DFT results

At the scalar-relativistic r²SCAN level, an isolated system of one neutral chlorine atom and one neutral rubidium atom (lowest electronic state found, unrestricted calculation) shows a ⟨S^2⟩ at 0.5 Å separation of 2.01, a ⟨S^2⟩ at 0.6 Å separation of 2.01, a ⟨S^2⟩ at 0.7 Å separation of 2.00, a ⟨S^2⟩ at 0.8 Å separation of 2.00, a ⟨S^2⟩ at 0.9 Å separation of 2.00 and a ⟨S^2⟩ at 1 Å separation of 2.00.